compound & symmetry & system & functional & remark & result \\
\hline
Au$_4$Y$_3$Si$_4$ & Immm & point defect Ag$_{\mathrm{Au}}$ (3-fold site), Ag doping level: 12.5% & AM05 & - & near-Fermi-level density of states (DOS, window half-width ≈ 0.4 eV) 0.385 states/eV per atom \\
HfRhZn2 & Cmm2 & - & r²SCAN & - & near-Fermi-level density of states (DOS, window half-width ≈ 0.4 eV) 0.537 states/eV per atom \\
Pt$_2$B & P6$_3$/mmc & - & LDA & - & near-Fermi-level density of states (DOS, window half-width ≈ 0.4 eV) 0.498 states/eV per atom \\
Mo$_2$Zr$_3$ & I4/mmm & - & HSE & - & near-Fermi-level density of states (DOS, window half-width ≈ 0.4 eV) 1.092 states/eV per atom \\
Ca3Pd2 & R-3 & neutral Ca vacancy (4-fold site), 30-atom cell & r²SCAN & - & near-Fermi-level density of states (DOS, window half-width ≈ 0.4 eV) 0.414 states/eV per atom \\
InCu$_6$O$_8$ & Fm$\bar{3}$m & point defect Pb$_{\mathrm{In}}$, 1 out of 4 & GGA-PBEsol & - & near-Fermi-level density of states (DOS, window half-width ≈ 0.4 eV) 0.444 states/eV per atom \\
Al$_2$Mn$_3$Si$_3$ & P$\bar{1}$ & - & r2SCAN+rVV10 & - & near-Fermi-level density of states (DOS, window half-width ≈ 0.4 eV) 0.378 states/eV per atom; spin polarization around the Fermi energy -73.27 %; maximum local spin moment 1.398 μB \\
ordered W$_{1.5}$Mo$_{1.5}$Al & R32 & point defect Al$_{\mathrm{Mo}}^{0}$, supercell of 32 atoms & GGA-PBEsol & - & near-Fermi-level density of states (DOS, window half-width ≈ 0.4 eV) 0.446 states/eV per atom \\
W2TiMoS8 & P3m1 & neutral W-on-Ti antisite, 48-atom cell & vdW-DF3-opt1 & - & near-Fermi-level density of states (DOS, window half-width ≈ 0.4 eV) 0.177 states/eV per atom \\
La2MnZnN & P4/mmm & neutral La vacancy, 30-atom cell & OFR2 & - & near-Fermi-level density of states (DOS, window half-width ≈ 0.4 eV) 0.672 states/eV per atom; total magnetization of the cell 0.000 μB; maximum local spin moment 3.212 μB \\
SnFe$_2$U$_2$ & P4/mbm & - & LDA & doubtful: the average over energy may be far from the value at the Fermi level itself, and can even change the other way & near-Fermi-level density of states (DOS, window half-width ≈ 0.4 eV) 1.503 states/eV per atom \\
VNb$_2$HfN$_4$ & P3m1 & - & SCAN & - & near-Fermi-level density of states (DOS, window half-width ≈ 0.4 eV) 0.301 states/eV per atom \\
chromium gallium carbide MAX phase & - & point defect Hg$_{\mathrm{Ga}}$, 1 out of 8 & GGA-PBEsol & - & near-Fermi-level density of states (DOS, window half-width ≈ 0.4 eV) 0.889 states/eV per atom; spin polarization around the Fermi energy 0.56 %; total magnetization of the cell 0.203 μB; maximum local spin moment 0.341 μB \\
NbRhCu4 & F-43m & neutral Cu vacancy, 24-atom cell & SG4 & - & near-Fermi-level density of states (DOS, window half-width ≈ 0.4 eV) 0.448 states/eV per atom \\
AlFe$_2$ & I4$_1$/amd & - & HISS & - & near-Fermi-level density of states (DOS, window half-width ≈ 0.4 eV) 0.301 states/eV per atom; spin polarization around the Fermi energy -18.26 %; maximum local spin moment 3.024 μB \\
TaN & P-62m & - & r2SCAN+SOC & - & near-Fermi-level density of states (DOS, window half-width ≈ 0.4 eV) 0.103 states/eV per atom \\
AgLaCaSi$_3$ & Fmmm & point defect Si$_{\mathrm{i}}^{0}$, supercell of 24 atoms & r2SCAN+SOC & - & near-Fermi-level density of states (DOS, window half-width ≈ 0.4 eV) 0.369 states/eV per atom \\
Pt$_7$Rh$_5$ & C2/m & point defect Al$_{\mathrm{Pt}}$ (next to 6 Pt and 6 Rh), 1 out of 21 & OFR2 & - & near-Fermi-level density of states (DOS, window half-width ≈ 0.4 eV) 1.451 states/eV per atom \\
Ti3Cu3O & Fd-3m & Al substituting for Cu (12-fold site), 1 in 12 & HSE & doubtful: the average over energy may be far from the value at the Fermi level itself, and can even change the other way & near-Fermi-level density of states (DOS, window half-width ≈ 0.4 eV) 0.594 states/eV per atom \\
Sn$_2$AuPdSr & Cmme & - & HSE12s & - & near-Fermi-level density of states (DOS, window half-width ≈ 0.4 eV) 0.356 states/eV per atom \\
V2W2CN3 & Fmm2 & - & GGA-PBEsol & - & near-Fermi-level density of states (DOS, window half-width ≈ 0.4 eV) 0.299 states/eV per atom \\
ZnCuPtY$_3$Mg$_3$ & P3 & - & HSE & - & near-Fermi-level density of states (DOS, window half-width ≈ 0.4 eV) 0.656 states/eV per atom \\
Zr$_2$HfCo$_6$Si$_6$ & I4/mmm & point defect Bi$_{\mathrm{Si}}$ (site 1 of 3), Bi doping level: 4.17% & r2SCAN+rVV10 & - & near-Fermi-level density of states (DOS, window half-width ≈ 0.4 eV) 0.510 states/eV per atom \\
V2Nb2C3Si & P3m1 & Ti substituting for V (site 3 of 4), 8.33% Ti & GGA-PBEsol & - & near-Fermi-level density of states (DOS, window half-width ≈ 0.4 eV) 0.524 states/eV per atom \\